At the HSE06 level, NaSc7C6 in P1 (closely spaced dopants) (remark: doubtful: it includes the strain energy of another functional's geometry) shows a defect–defect interaction energy (negative if attractive) of -0.047 eV.
At the PBEsol level, Ga13Pb2Al10N25 in P1 (closely spaced dopants) shows a defect–defect interaction energy (negative if attractive) of -0.385 eV.
At the PET-MAD-S 1.6+D3(BJ) (machine-learned potential) level, Ag4Cu4Ti2SeS7 in Cm (middle impurity pair) shows a defect–defect interaction energy (negative if attractive) of -0.015 eV.
At the PBEsol level, Ti11PbAu4 in Immm (closely spaced dopants) (remark: doubtful) shows a defect–defect interaction energy (negative if attractive) of 0.241 eV.
According to BEEF-vdW, MoPt7N16 in P-1 (large pair separation) (remark: doubtful: it includes the strain energy of another functional's geometry) has a defect–defect interaction energy (negative if attractive) of 0.045 eV.
At the r2SCAN level, K4Sc2In2PO7 in P1 (middle impurity pair) shows a defect–defect interaction energy (negative if attractive) of -2.644 eV.
According to PET-OMAD-S (machine-learned potential), Zn11CdS2Se10 in P1 (middle pair) (remark: doubtful: the cell, or its vacuum, may be too small for this result) has a defect–defect interaction energy (negative if attractive) of -0.091 eV.
At the HSE06 level, La6Pd12PtZn4 in Amm2 (closely spaced dopants) (remark: doubtful: it includes the strain energy of another functional's geometry) shows a defect–defect interaction energy (negative if attractive) of 0.542 eV.